compound & symmetry & functional & remark & total magnetic moment per atom [μ_B/atom] \\
\hline
I6LaTh & I4/m & r²SCAN+rVV10 & - & 0.0 \\
CeRhSb & Pnma & PBE & - & 0.0 \\
Cl4Co3Te & I212121 & r²SCAN+U & - & 0.0 \\
GeI2La2 & P-3m1 & r²SCAN+D4 & - & 0.0 \\
Mn2OSe & I-42d & BEEF-vdW & - & 0.0 \\
pyrite-type NiS2 & - & PBE & - & 0.0 \\
Lu3O7Ta & C2221 & r²SCAN & - & 0.0 \\
H3MnRh & R-3c & r²SCAN & - & 0.0 \\
Na2O11Os2Rb3 & P1 & r²SCAN & the magnetic order is undecided & 0.1 \\
RbMnH3 & P63/mmc & r²SCAN+rVV10 & - & 0.0 \\
La2MnSiN4 & P2221 & r²SCAN & - & 0.0 \\
Mg2MnH7 & Cmme & r²SCAN & - & 0.0 \\
MnO4PbSr & C2/m & r²SCAN+rVV10 & - & 0.0 \\
Br2Cl2Re & Fdd2 & r²SCAN+rVV10 & - & 0.0 \\
CoH & P63/mmc & r²SCAN & - & 0.8 \\
O12Th3Y4 & P1 & r²SCAN & - & 0.0 \\
Ag3F2 & R-3 & HSE06 & - & 0.0 \\
F8HfPb2 & Pnma & r²SCAN & - & 0.0 \\
BeCoP & F-43m & r²SCAN & the magnetic order is undecided & 0.0 \\
CsLiNb2O6 & P-3 & r²SCAN+rVV10 & - & 0.0 \\
Gd2Co5B2 & R-3m & r²SCAN & - & 1.2 \\
FeLi3O4 & Pmn21 & r²SCAN+U & - & 0.0 \\
O6Sr2TaTm & P21/c & PBE & 4f moments left out & 0.0 \\
CsBaLuCl6 & P312 & PBE & - & 0.0 \\